{"compound": "the gas-phase ligand exchange RhF6 + SiH3N(CH3)2 → Rh(N(CH3)2)F5 + SiH3F", "method": "transition-state theory with Eckart tunneling on PW6B95-D3(BJ)//ωB97X-D3(BJ)", "remark": "not checked against measurements; in ωB97M-V at 300 °C it's limited by collisions, so only an upper bound; needs a change of spin, so may be far slower; overstated, as the saddle lies below the reactants; a path in another spin may be far faster", "decadic logarithm of the limiting high-pressure rate constant k∞ in cm³ molecule⁻¹ s⁻¹ at 100 °C on the quartet potential energy surface": -9.5, "decadic logarithm of the limiting high-pressure rate constant k∞ in cm³ molecule⁻¹ s⁻¹ at 200 °C on the quartet potential energy surface": -9.5, "decadic logarithm of the limiting high-pressure rate constant k∞ in cm³ molecule⁻¹ s⁻¹ at 300 °C on the quartet potential energy surface": -9.4, "decadic logarithm of the limiting high-pressure rate constant k∞ in cm³ molecule⁻¹ s⁻¹ at 400 °C on the quartet potential energy surface": -9.4}
{"compound": "bare Co(0001)", "system": "C atom (in C5MoO5; bonded to O and Mo, and to 3 Co of the surface) of the adsorbed product of the step Mo(CO)6 → Mo(CO)5* + CO*, coverage 1.19 per nm²", "method": "r2SCAN on r2SCAN+rVV10 geometries", "remark": "the product may have lower forms", "C Bader charge (ground state) [e]": 0.41, "final-state Bader charge of C, including the core-hole charge [e]": -0.25, "C atomic spin moment (ground state) [μB]": -0.07, "local spin magnetic moment on C in the core-hole state [μB]": -0.16, "gain in QTAIM electron population of the adsorbate due to the core hole (exaggerates the charge transfer)": 1.08}
{"compound": "exchange reaction SiH2I2(g) + Al(C2H5)3(g) → SiH2ICH2CH3(g) + Al(C2H5)2I(g)", "method": "ωB97X-D3(BJ)", "new Si–C bond length in the first product [Å]": 1.86, "Mayer bond index for the Si-C bond formed in the first product": 1.09, "q_Hirshfeld(Si) in product 1 [e]": 0.30, "interatomic distance R(Al-I) of the newly created bond in the second product [Å]": 2.47, "Al–I Mayer bond order in the second product (new bond)": 1.15, "charge on the aluminum centre in the second product by Hirshfeld partitioning [e]": 0.51}
{"compound": "freestanding (101)-oriented tetragonal Hf0.5Zr0.5O2 (P42/nmc) thin film with a thickness of 6 cation layers", "system": "indexed on a 3.6 × 3.6 × 5.2 Å cell, Hf and Zr in alternate planes, bare, doped with 1 N for O and 1 F for O per 45 Å² cell, dopants in the middle layers", "method": "r2SCAN+rVV10", "remark": "not checked against measurements; the doped film is only metastable", "solution energy of N taking up HF and NH3 and giving off H2O [eV per N]": 1.959, "doping-induced change in vacuum-level offset (absolute value) [eV]": 0.14}
{"compound": "3C-SiC", "system": "zinc-for-carbon substitution, net charge: +1, number of unpaired electrons: 3", "method": "r2SCAN + T-matrix", "remark": "not checked against measurements; the defect's scattering is probably a little low; a charged defect's resonance can depend on the cell's size; leaves out scattering by the defect's spin or reorientation", "lowest resonant phonon-scattering frequency, sharp or broad, from the scattering phase shifts [THz]": 4.2}
{"compound": "a free-standing (011) film of 8 cation layers cut from polar orthorhombic (Pca21) HfO2", "system": "polar axis c, with 1 × (Cl⁻ added on the positive face and H⁺ added on the negative face) per 37 Å² cell", "method": "LDA on r2SCAN+rVV10 geometries", "remark": "not checked against measurements; the bare film is only metastable", "reaction energy ΔE per +/− charge pair deposited on the surfaces of the adsorbate-free slab, with HCl as reactant (negative if downhill) [eV]": -3.423}
{"compound": "hydrogen outdiffusion at the palladium (111) surface", "system": "H coverage 15.1 nm⁻² (9 per cell), least strongly bound atom, lowest-energy site at depth 2.15–4.3 Å → lowest-energy subsurface site at depth ≤ 2.15 Å, others stay on the surface", "method": "rev-vdW-DF2", "remark": "not checked against measurements", "zero-point-exclusive overall barrier height [eV]": 0.17, "ZPE correction to the activation energy [eV]": 0.11, "pre-exponential factor at 300 °C [s⁻¹]": 2.2e+12}
{"compound": "GaN(0001) with a 3:4 F:top-layer Ga ratio, after substitution of 3.8 N nm⁻² by 3 F apiece", "system": "removal of one surface atom as GaF3(g), 1.05 nm^2 surface supercell", "method": "RPBE//r2SCAN+rVV10", "remark": "not checked against measurements; a rebuilt layer, which a real surface needn't reach; an upper bound; the polar slab has an unscreened field", "energy of removal at the most favourable site found, using surface ligands where any are needed [eV]": 0.82}